LAK gives hafnium copper phosphide (Hf4CuP) (P4/mcc) (r2SCAN structure) a mean Fermi velocity of 3.47 ×10⁵ m/s. RPBE//r2SCAN+rVV10 predicts that the reaction GaCH3(g) → GaCH3* (adsorption of a growth species) on clean (001) surface of germanium with 2×1 periodicity (2.56 nm² cell) (remark: not checked against measurements) has an adsorption energy (negative if bound) of -1.26 eV. HSE gives As on Si's site next to B on Si's site in α-quartz SiO2 (P3221) (charge +1, spin 1/2, about C1 symmetry, nucleus: B with 4 O at 1.38 to 1.51 Å, part of the defect, 1.49 Å from the atom with the most spin) (remark: HSE06, which gave the structure, may spread the hole too far; in a test radical the isotropic part was over 25% off the all-electron value) an isotropic ¹¹B hyperfine coupling a of -20.5 MHz and an axial ¹¹B hyperfine coupling b (A∥ = a + 2b) of -2.57 MHz. HSE06 ΔSCF on r2SCAN+rVV10 geometries predicts that an F atom (bonded to Si, and to Hf of the surface; one of 2 alike) of intact adsorbed SiF4 on surface-hydroxylated m-HfO2(-111) (2.3 OH_t and 2.3 OH_br per nm²) (coverage 0.76 per nm²) (remark: not checked against measurements) has a core-level F 1s binding-energy shift (relative to F bonded to Si in gaseous SiF4) of -3.88 eV. HSEsol gives a complex of Ga on the Zn site and an In vacancy (Ga_{Zn}–V_{In}) in IGZO (P2/m) (with its cations ordered, in its lowest form at each charge) (remark: the supercell may bias an open shell's anisotropy; not checked against measurements) a slope of the formation energy with tensile biaxial strain in the (001) plane (charge -1, Fermi level at the valence band top) of 45 meV/% and a slope of the formation energy with tensile strain under uniaxial stress along [100] (charge -1, Fermi level at the valence band top) of 37 meV/%. RPBE//r2SCAN+rVV10 predicts that the removal of one surface atom as SiCl3(g) on Si(111), each top Si atom capped by one H, after adsorption of 2.6 HCl nm⁻² (1.15 nm² cell) (remark: not checked against measurements; a rebuilt layer, which a real surface needn't reach; an upper bound) has a removal energy (at the easiest site found, with any ligands taken from the surface) of 2.18 eV. scalar-relativistic MP2 predicts that a free pair of neutral cobalt and rhenium atoms (lowest electronic state found, relative to the separate atoms) (remark: not checked against measurements; lacks spin-orbit coupling, which matters here; less sure, as one determinant describes the pair poorly) has an interaction energy (2 Å apart) of 1.006 eV. r2SCAN+rVV10 with HSE06 band edges predicts that Br replacing Se (Br_{Se}) in gamma-indium monoselenide (on the 3a site with 3 In neighbours at a mean 2.65 Å) (remark: this method missed its lab check) has a highest stable charge of 1 e and a lowest stable charge of 0.00 e. CCSD(T)//ωB97X-D3(BJ) gives the gas-phase dissociative electron attachment e⁻ + SnMeBr3 → SnBr3 + CH3⁻ (remark: not checked against measurements) a thermochemical threshold energy at 0 K of 2.77 eV. r2SCAN+rVV10 predicts that the reaction B2H6(g) → BH3* + BH3(g) (dissociative adsorption) at the two atoms of one dimer (bare Ge and bare Ge) on otherwise H-covered Si(001)-2×1, with its top layer of Ge (2.36 nm² cell) has a zero-point correction to the adsorption energy before reaction of 0.02 eV and a zero-point correction to the reaction energy (from the separated reactants to the separated products) of -0.20 eV. ωB97M-V/SMD//B3LYP-D4 predicts that the aqueous cleavage of the Sn-O bond of Sn(CH3)(OH)2-OSn(OH)2CH3 (a cluster model of a tin-oxo resist) by oxalic acid (3 further explicit waters, etchant at 1 mol/L, a path on which the metal first binds the new group) (remark: this method missed its lab check; the change with temperature is unreliable; the metal has fewer neighbors than in many solids, so may react far more easily than its film; the metal may hold too few waters; ωB97M-V's barriers on metals are below measured ones; forms with a further bridge, which can be much lower, were left out) has a Gibbs energy barrier at 80 °C (largest rise from the reactants or any minimum reached first) of 33.1 kJ/mol and a log10 of the Eyring rate per bond in s⁻¹ (80 °C, 1 mol/L of etchant) of 8.0. transition-state theory on HSE06-D3(BJ)//r2SCAN+rVV10 gives the reaction O-H* + SiMe2(NMe2)2 → O-SiMe2(NMe2)* + HNMe2 (SiMe2(NMe2)2 = bis(dimethylamino)dimethylsilane) on (0001) surface of β-Si3N4 with 6.0 OH and 6.0 NH groups per square nanometre (1.50 nm² cell, gas at 10 Pa) (remark: r2SCAN+rVV10 missed its lab check on sticking probabilities; a lower path may exist; the slab has a lower form) a Arrhenius activation energy of the reaction from the adsorbed state (250 °C) of 0.89 eV, a log10 of the rate constant of the reaction from the adsorbed state in s⁻¹ (250 °C) of 2.9, a log10 of the reverse rate constant in s⁻¹ (250 °C) of -7.3 and a log10 of the reaction probability per collision (250 °C) of -6.4. PBE0-D3(BJ)//ωB97X-D3(BJ) predicts that the reaction AuCl(NH3)(g) + e⁻ → Au(NH3)⁺(g) + Cl(g) + 2e⁻ (remark: not checked against measurements) has a thermochemical threshold energy at 0 K of 11.15 eV. r2SCAN-D4//ωB97X-D3(BJ) gives the gas-phase dissociation SnH(NMe2) → SnH + NMe2 (remark: not checked against measurements) a bond dissociation energy at 0 K of 2.55 eV. harmonic transition-state theory on optB88-vdW//rev-vdW-DF2 predicts that CH2NH* → CHNH* + H* on C49 TiSi2(021) (Si-terminated, a < c < b setting) (remark: the same calculation in rev-vdW-DF2 missed its lab check on barriers) has a log10 of the backward rate constant in s⁻¹ (300 °C, per site at unit coverages) of 6.5 and a log10 of the reaction probability per collision from the gas (300 °C) of 0.0. ωB97M-V/SMD//B3LYP-D4 predicts that the cleavage of the Ga–As bond by H3PO4 in water for the Ga(OH)2(H2O)-AsH2 cluster model of GaAs (4 further explicit waters, etchant at 1 mol/L, a path on which the metal first binds the new group) (remark: this method missed its lab check; includes the metal's uptake of water; the metal may hold too few waters) has a Gibbs energy of the product complex relative to the separated reactants (25 °C) of -12.5 kJ/mol.